We ran GGA-PBEsol on Mo4SiC2P [P-6m2] and found that its E_form is -0.2 eV/atom. We ran HSE03 on WPt6Ga [P4/mmm] and found that its DOS near EF (about ±0.2 eV) is 0.469 states/eV per atom. When TiZnPb2 [P4/mmm] is calculated with WC, the softest optical mode frequency at q = 0 (negative if unstable) is -36.72 1/cm. We ran AM05 on Ti3SnO [Pm-3m] and found that its DOS near EF (about ±0.2 eV) is 1.349 states/eV per atom, its spin polarization near EF is 4.72 % and its maximum local spin moment is 0.462 Bohr magnetons. When Mg2Hg2SSe3 [R3m] (-0.75% uniaxial strain along [1-100]) is calculated with r²SCAN, the volume is 27 Å^3/atom. We ran r²SCAN on Co3SiGe2 [P-3m1] (remark: doubtful) and found that its E_form is 0.0 eV/atom. When C9H5N [P-1] (at 1.5 GPa) is calculated with PET-OMat-S+D3(BJ) (machine-learned potential), the softest optical mode frequency at q = 0 (negative if unstable) is 58.84 1/cm. We ran r²SCAN+rVV10 on SnSi3O6 [R-3] and found that its volumetric mass density is 3.888 g/cm^3, its mean nearest-neighbour (NN) spacing is 1.834 Å, its lattice parameter along the a axis is 4.807 Å and its unit cell dimension c is 38.28 Å. We ran GGA-PBEsol on CoPtCu6 [P-6m2] (remark: without LO-TO splitting) and found that its top zone-centre optical mode is 260 1/cm. We ran r²SCAN on Na2PbZn2S4 [C2/m] and found that its volume is 23 Å^3/atom. When Fe6GaCd [P4/mmm] (on the lattice of Fe6GaIn) is calculated with GGA-PBEsol, the calculated band gap is 0.0 eV. We ran SevenNet-0 (machine-learned potential) on IrPt4Ni3Si4 [Pm] (remark: without LO-TO splitting) and found that its top zone-centre optical mode is 382 1/cm. We ran HSE12s on YRu4Si6 [I-42m] and found that its DOS near EF (about ±0.4 eV) is 0.313 states/eV per atom. When Ni2SSe2 [R-3m] (at 1.5 GPa) is calculated with rev-vdW-DF2, the DOS near EF (about ±0.2 eV) is 0.612 states/eV per atom. We ran HSE06+D3(BJ) on bromine (Br) [Cmce] and found that its calculated band gap is 2.2 eV. We ran r²SCAN on Zr2TiPt4Si4 [Immm] (+2.4% uniaxial strain along [010], other dimensions held) and found that its mean nearest-neighbour (NN) spacing is 2.511 Å, its shortest bond length from Si to its first coordination sphere is 2.366 Å and its longest Si–X distance (X = first-shell neighbor) is 2.988 Å.